rhombohedral lithium calcium manganese iodide (Li2CaMnI6) (space group R3)
functional: r²SCAN+U+rVV10
energy separation to the next valence band of the same spin: 0.00 eV

Rb2U3IrO12 (space group R-3m)
functional: r2SCAN meta-GGA
energy separation to the next valence band of the same spin: 0.04 eV

monoclinic Cu3(PO4)2·H2O (space group C2/c)
functional: r2SCAN meta-GGA
energy separation to the next valence band of the same spin: 0.00 eV

monoclinic potassium calcium osmium oxide (K3Ca2OsO6) (space group C2/m)
functional: r2SCAN meta-GGA
energy separation to the next valence band of the same spin: 0.01 eV

rhombohedral calcium yttrium bismuth oxide (CaY2BiO6) (space group R3)
functional: r2SCAN meta-GGA
energy separation to the next valence band of the same spin: 1.31 eV

orthorhombic cesium arsenide (Cs4As3) (space group Cmcm)
functional: r²SCAN+rVV10
energy separation to the next valence band of the same spin: 0.00 eV

CuTiF6 (space group C2/c)
functional: r2SCAN meta-GGA
energy separation to the next valence band of the same spin: 0.80 eV

monoclinic Ba2Ni(PO4)2 (space group P2_1/c)
functional: r²SCAN+U
energy separation to the next valence band of the same spin: 0.00 eV

tetragonal NH4PdCl3 (space group P-4m2)
functional: r2SCAN meta-GGA
energy separation to the next valence band of the same spin: 0.01 eV

trigonal K3CeSb2O6 (space group P-3m1)
functional: r²SCAN+U
energy separation to the next valence band of the same spin: 2.55 eV
energy offset to the valence-band maximum of the other spin channel: 2.52 eV

monoclinic thallium iron bromide (TlFe2Br8) (space group C2/m)
functional: r²SCAN+U+rVV10
energy separation to the next valence band of the same spin: 0.69 eV

monoclinic sodium neptunium oxide (Na5NpO4) (space group C2/m)
functional: r2SCAN meta-GGA
energy separation to the next valence band of the same spin: 0.00 eV

monoclinic thallium copper uranium bromide (Tl2CuUBr8) (space group P2/m)
functional: r²SCAN+U
energy separation to the next valence band of the same spin: 0.00 eV

Gd(OH)S (space group P21/m)
functional: r2SCAN meta-GGA
energy separation to the next valence band of the same spin: 0.00 eV

tetragonal Eu2BrClF2 (space group P4mm)
functional: r2SCAN meta-GGA
energy separation to the next valence band of the same spin: 0.00 eV

α-Eu2GeS4
functional: r2SCAN meta-GGA
energy separation to the next valence band of the same spin: 0.00 eV
energy offset to the valence-band maximum of the other spin channel: 2.44 eV

orthorhombic FeBrCl2 (space group Imma)
functional: r²SCAN+U+rVV10
energy separation to the next valence band of the same spin: 0.75 eV

triclinic potassium technetium chloride (KTcCl5) (space group P-1)
functional: r²SCAN+rVV10
energy separation to the next valence band of the same spin: 0.19 eV

monoclinic VAsO2Cl (space group P2_1/m)
functional: r²SCAN+U
energy separation to the next valence band of the same spin: 0.06 eV

monoclinic sodium indium titanium sulfide (Na2InTiS4) (space group P2/m)
functional: r2SCAN meta-GGA
energy separation to the next valence band of the same spin: 0.15 eV

monoclinic potassium plutonium tin bromide (K2PuSnBr8) (space group P2/m)
functional: r²SCAN+rVV10
energy separation to the next valence band of the same spin: 0.00 eV

Tb2Cu(SO4)2(OH)4 (space group P21/c)
functional: r2SCAN meta-GGA
energy separation to the next valence band of the same spin: 0.53 eV

Rb2PaBr4Cl2 (space group C2/m)
functional: r²SCAN+rVV10
energy separation to the next valence band of the same spin: 2.47 eV
energy offset to the valence-band maximum of the other spin channel: 2.49 eV

orthorhombic lithium copper uranium sulfide (LiCuUS4) (space group Imm2)
functional: r2SCAN meta-GGA
energy separation to the next valence band of the same spin: 0.17 eV

orthorhombic radium manganese sulfide (RaMnS2) (space group Cmcm)
functional: r²SCAN+rVV10
energy separation to the next valence band of the same spin: 0.00 eV

orthorhombic lithium copper fluoride (Li2CuF6) (space group Pnnm)
functional: r2SCAN meta-GGA
energy separation to the next valence band of the same spin: 0.00 eV

YCrSe3 (space group Pnma)
functional: r2SCAN meta-GGA
energy separation to the next valence band of the same spin: 0.25 eV

monoclinic FeGa2Se2S2 (space group C2)
functional: r2SCAN meta-GGA
energy separation to the next valence band of the same spin: 0.87 eV

orthorhombic CrAsO4 (space group Cmmm)
functional: r²SCAN+U
energy separation to the next valence band of the same spin: 0.60 eV

Na2CoCl4 (space group Pnma)
functional: r²SCAN+U
energy separation to the next valence band of the same spin: 0.00 eV

trigonal PdTiTeO6 (space group P-31c)
functional: r2SCAN meta-GGA
energy separation to the next valence band of the same spin: 0.19 eV

tetragonal cesium gadolinium telluride (CsGdTe4) (space group P4/nbm)
functional: r²SCAN+rVV10
energy separation to the next valence band of the same spin: 0.63 eV